Computed values

crystal & space group & functional & result \\
\hline
MoAs4 & C2/c & r2SCAN & molybdenum electric field gradient (V_zz) 8.34 ×10²¹ V/m²; Mo-site field-gradient asymmetry parameter 0.35; modulus of the molybdenum nuclear quadrupole coupling e²Qq/h 4.44 MHz; highest Mo NQR frequency 1.30 MHz \\
Zr2CAs & P6_3/mmc & r2SCAN & arsenic electric field gradient (V_zz) -2.97 ×10²¹ V/m²; As-site field-gradient asymmetry parameter 0.00; modulus of the arsenic nuclear quadrupole coupling e²Qq/h 22.3 MHz; highest As NQR frequency 11.2 MHz \\
Mn2Th2Si2C & C2/m & r2SCAN & thorium electric field gradient (V_zz) -15.2 ×10²¹ V/m²; Th-site field-gradient asymmetry parameter 0.71; modulus of the thorium nuclear quadrupole coupling e²Qq/h 1142 MHz; highest Th NQR frequency 317 MHz; manganese electric field gradient (V_zz) -4.71 ×10²¹ V/m²; Mn-site field-gradient asymmetry parameter 0.30 \\
ZnMg2Te3 & Cc & r2SCAN+rVV10 & zinc electric field gradient (V_zz) -0.35 ×10²¹ V/m²; Zn-site field-gradient asymmetry parameter 0.21; modulus of the zinc nuclear quadrupole coupling e²Qq/h 1.02 MHz; highest Zn NQR frequency 0.303 MHz \\
Pb3Po2Br2 & C2/m & r2SCAN+rVV10 & polonium electric field gradient (V_zz) -9.77 ×10²¹ V/m²; Po-site field-gradient asymmetry parameter 0.08; bromine electric field gradient (V_zz) 7.72 ×10²¹ V/m²; Br-site field-gradient asymmetry parameter 0.30; modulus of the bromine nuclear quadrupole coupling e²Qq/h 57.6 MHz; highest Br NQR frequency 29.2 MHz \\
SnCdSbP & Cc & r2SCAN+rVV10 & cadmium electric field gradient (V_zz) 5.23 ×10²¹ V/m²; Cd-site field-gradient asymmetry parameter 0.96; tin electric field gradient (V_zz) -1.14 ×10²¹ V/m²; Sn-site field-gradient asymmetry parameter 0.53; antimony electric field gradient (V_zz) -26.4 ×10²¹ V/m²; Sb-site field-gradient asymmetry parameter 0.61 \\
Ga2Np & P6/mmm & r2SCAN & gallium electric field gradient (V_zz) -0.89 ×10²¹ V/m²; Ga-site field-gradient asymmetry parameter 0.85; modulus of the gallium nuclear quadrupole coupling e²Qq/h 3.66 MHz; highest Ga NQR frequency 2.04 MHz \\
NH6AsO4 (ammonium dihydrogen arsenate) & I-42d & r2SCAN & nitrogen electric field gradient (V_zz) -0.14 ×10²¹ V/m²; N-site field-gradient asymmetry parameter 0.00; modulus of the nitrogen nuclear quadrupole coupling e²Qq/h 0.069 MHz; highest N NQR frequency 0.052 MHz; arsenic electric field gradient (V_zz) 1.76 ×10²¹ V/m²; As-site field-gradient asymmetry parameter 0.00 \\
Bi2BaB4O10 & P2_1/c & r2SCAN & barium electric field gradient (V_zz) 5.81 ×10²¹ V/m²; Ba-site field-gradient asymmetry parameter 0.97; modulus of the barium nuclear quadrupole coupling e²Qq/h 33.2 MHz; highest Ba NQR frequency 19.0 MHz \\
SrBa3Cl8 & I4/mmm & r2SCAN+rVV10 & strontium electric field gradient (V_zz) 0.011 ×10²¹ V/m²; Sr-site field-gradient asymmetry parameter 0.00; modulus of the strontium nuclear quadrupole coupling e²Qq/h 0.083 MHz; highest Sr NQR frequency 0.014 MHz; chlorine electric field gradient (V_zz) 0.91 ×10²¹ V/m²; Cl-site field-gradient asymmetry parameter 0.17 \\
CaH4P2O8 (monocalcium phosphate) & P-1 & r2SCAN & calcium electric field gradient (V_zz) -2.57 ×10²¹ V/m²; Ca-site field-gradient asymmetry parameter 0.69; modulus of the calcium nuclear quadrupole coupling e²Qq/h 2.54 MHz; highest Ca NQR frequency 0.516 MHz \\
AgNiAs2 & P-3m1 & r2SCAN & arsenic electric field gradient (V_zz) 5.39 ×10²¹ V/m²; As-site field-gradient asymmetry parameter 0.00; modulus of the arsenic nuclear quadrupole coupling e²Qq/h 40.5 MHz; highest As NQR frequency 20.3 MHz \\
CrPdAl2 & P4/mmm & r2SCAN & chromium electric field gradient (V_zz) 1.28 ×10²¹ V/m²; Cr-site field-gradient asymmetry parameter 0.00; modulus of the chromium nuclear quadrupole coupling e²Qq/h 4.66 MHz; highest Cr NQR frequency 2.33 MHz; palladium electric field gradient (V_zz) -0.83 ×10²¹ V/m²; Pd-site field-gradient asymmetry parameter 0.00 \\
PdRhZr4 & Cmmm & r2SCAN & rhodium electric field gradient (V_zz) -3.70 ×10²¹ V/m²; Rh-site field-gradient asymmetry parameter 0.01; palladium electric field gradient (V_zz) -6.27 ×10²¹ V/m²; Pd-site field-gradient asymmetry parameter 0.02; modulus of the palladium nuclear quadrupole coupling e²Qq/h 100 MHz; highest Pd NQR frequency 30.0 MHz \\
C14H18MgO & C2/c & r2SCAN+rVV10 & magnesium electric field gradient (V_zz) 1.20 ×10²¹ V/m²; Mg-site field-gradient asymmetry parameter 0.70; modulus of the magnesium nuclear quadrupole coupling e²Qq/h 5.80 MHz; highest Mg NQR frequency 1.61 MHz; oxygen electric field gradient (V_zz) -19.7 ×10²¹ V/m²; O-site field-gradient asymmetry parameter 0.77 \\
RhAc4LiO8 & Cmmm & r2SCAN & lithium electric field gradient (V_zz) 0.40 ×10²¹ V/m²; Li-site field-gradient asymmetry parameter 0.01; modulus of the lithium nuclear quadrupole coupling e²Qq/h 0.386 MHz; highest Li NQR frequency 0.193 MHz; rhodium electric field gradient (V_zz) 14.8 ×10²¹ V/m²; Rh-site field-gradient asymmetry parameter 0.07 \\
CaNi4Zn & F-43m & r2SCAN & calcium electric field gradient (V_zz) 0.00 ×10²¹ V/m²; nickel electric field gradient (V_zz) -1.34 ×10²¹ V/m²; Ni-site field-gradient asymmetry parameter 0.00; modulus of the nickel nuclear quadrupole coupling e²Qq/h 5.27 MHz; highest Ni NQR frequency 2.63 MHz; zinc electric field gradient (V_zz) 0.00 ×10²¹ V/m² \\
K3CoBr5 & I4/mcm & r2SCAN+U+rVV10 & cobalt electric field gradient (V_zz) -1.78 ×10²¹ V/m²; Co-site field-gradient asymmetry parameter 0.00; modulus of the cobalt nuclear quadrupole coupling e²Qq/h 18.0 MHz; highest Co NQR frequency 3.86 MHz \\
Zn2Sr2BaSi2 & R-3m & r2SCAN+rVV10 & silicon electric field gradient (V_zz) -0.53 ×10²¹ V/m²; Si-site field-gradient asymmetry parameter 0.00 \\
YMgAu2 & P4/mmm & r2SCAN & yttrium electric field gradient (V_zz) -2.62 ×10²¹ V/m²; Y-site field-gradient asymmetry parameter 0.00; magnesium electric field gradient (V_zz) -0.06 ×10²¹ V/m²; Mg-site field-gradient asymmetry parameter 0.00; modulus of the magnesium nuclear quadrupole coupling e²Qq/h 0.281 MHz; highest Mg NQR frequency 0.084 MHz \\
IrCrLaO6 & P-31c & r2SCAN+U & lanthanum electric field gradient (V_zz) -7.47 ×10²¹ V/m²; La-site field-gradient asymmetry parameter 0.00; modulus of the lanthanum nuclear quadrupole coupling e²Qq/h 37.2 MHz; highest La NQR frequency 7.97 MHz; chromium electric field gradient (V_zz) 0.56 ×10²¹ V/m²; Cr-site field-gradient asymmetry parameter 0.00 \\
Sn2GaMg6 & Immm & r2SCAN & gallium electric field gradient (V_zz) 1.81 ×10²¹ V/m²; Ga-site field-gradient asymmetry parameter 0.73; modulus of the gallium nuclear quadrupole coupling e²Qq/h 7.48 MHz; highest Ga NQR frequency 4.06 MHz; tin electric field gradient (V_zz) -1.92 ×10²¹ V/m²; Sn-site field-gradient asymmetry parameter 0.39 \\
Co3Sc2Si & R-3m & r2SCAN & scandium electric field gradient (V_zz) -0.38 ×10²¹ V/m²; Sc-site field-gradient asymmetry parameter 0.00; modulus of the scandium nuclear quadrupole coupling e²Qq/h 2.01 MHz; highest Sc NQR frequency 0.430 MHz; cobalt electric field gradient (V_zz) 3.83 ×10²¹ V/m²; Co-site field-gradient asymmetry parameter 0.49 \\
TiZrSbP & P-6m2 & r2SCAN & zirconium electric field gradient (V_zz) -1.17 ×10²¹ V/m²; Zr-site field-gradient asymmetry parameter 0.00; modulus of the zirconium nuclear quadrupole coupling e²Qq/h 4.96 MHz; highest Zr NQR frequency 1.49 MHz; titanium electric field gradient (V_zz) -1.22 ×10²¹ V/m²; Ti-site field-gradient asymmetry parameter 0.00 \\